formula  system  theory  remark  quadrupole coupling C_Q of ¹⁷O [MHz]  field-gradient asymmetry η
amorphous InGaZnO4 of low density (4.75 g/cm³)  O atom (bonded to 2 In and 1 Ga; 2.42 Å from the defect) at interstitial H (charge +1; as a hydroxyl; nearest metals Zn at 2.6 Å, In at 2.6 Å, In at 2.7 Å, Ga at 3.3 Å and Ga at 3.6 Å)  DFT-r2SCAN  such values missed their lab check; a learned potential made the glass; includes a lasting rearrangement of the glass  3.82  0.20